Q: What does DFT-LDA give for a neutral Ba vacancy (9-fold site) in Ba3Zr2O7 [I4/mmm] (24-atom cell, from the pure elements) (remark: doubtful: it includes the strain energy of another functional's geometry)?
A: The formation energy is 9.55 eV.

Q: What does GGA-PBEsol give for a neutral C interstitial in YC6 [P63/mmc] (42-atom cell)?
A: The density of states within about 0.4 eV of the Fermi level is 0.202 states/eV per atom.

Q: What does WC give for the (100) surface of Si5C [Imm2, orthorhombic] (7.1 Å film) (remark: doubtful)?
A: The density of states within about 0.2 eV of the Fermi level is 0.147 states/eV per atom.

Q: What does GGA-PBEsol give for the (11-20) surface of SrBaNF [R3m, rhombohedral] (7.7 Å film)?
A: The ionization energy is 2.17 eV.

Task: estimate the HSEsol result for an isolated sheet of TiZrP2Cl2.
Answer: calculated widest gap near the Fermi level 2.459 eV and calculated gap between filled and empty levels 2.459 eV

Q: What does HSE give for an isolated sheet of alpha-titanium nitride bromide (2 layers)?
A: The electron affinity is 5.34 eV.

Q: What does PET-OMAD-S (machine-learned potential) give for the (100) surface of Si5C2Ge3 [I-4m2, tetragonal] (5.4 Å film)?
A: The surface energy is 1.19 J/m2.

Task: estimate the GGA-PBE result for the (010) surface of Al4P3As [Cm, monoclinic] (9.8 Å film).
Answer: electron affinity 4.62 eV